Calculations on ScTlS2 (P63/mmc) with HSE06 + spin-orbit coupling yield a undoped Seebeck coefficient with scattering by density of states (600 K) of 1061 μV/K.